Simulation summary

Crystal; Symmetry; Method; Width of the energy range where the principal components of Re ε differ in sign [eV]; Average interband ε₂ between 800 and 2500 nm
Pt7In3; C2/m; DFT (r2SCAN); 0.00; 38
NiRh2Se2; Ibam, #72; DFT (r2SCAN); 0.00; 43
Ba2Mg3In5; P-4m2, #115; DFT (r2SCAN); 0.00; 28
HfCuGa; P63mc, #186; DFT (r2SCAN); 0.01; 23
SrCa3Pt; Cmmm; DFT (r2SCAN); 0.00; 33
ordered Cu2Ga0.5Al0.5; C2/m, #12; DFT (r2SCAN); 0.00; 24
CoNi; P4/nmm, #129; DFT (r2SCAN); 0.00; 41
Ti3CO; C2/c, #15; DFT (r2SCAN); 0.00; 41